Computed values

| crystal | system | functional | remark | Arrhenius activation energy of the reaction from the adsorbed state (250 °C) [eV] | log10 of the rate constant of the reaction from the adsorbed state in s⁻¹ (250 °C) | log10 of the reverse rate constant in s⁻¹ (250 °C) | log10 of the reaction probability per collision (250 °C) |
|---|---|---|---|---|---|---|---|
| amorphous SiO2 surface with an OH density of 4.1 nm⁻² | reaction [C4H7O2]* + Mo(CO)6 → [C4H7O2]Mo(CO)5* + CO at a full inhibitor layer of butanoic acid (bound by nPrCOOH + OH* → C4H7O2* + H2O; 3.4 per nm²), less one molecule per cell,, 1.45 nm² surface unit cell, gas-phase pressure of 10 Pa | transition-state theory on HSE06-D3(BJ)//r2SCAN+rVV10 | not checked against measurements; a higher saddle may lie on the way; an unconfirmed saddle; one patch of a glass that a learned potential made; the slab has a lower form; with estimated vibrations | 1.30 | 0.5 | 10.5 | -9.7 |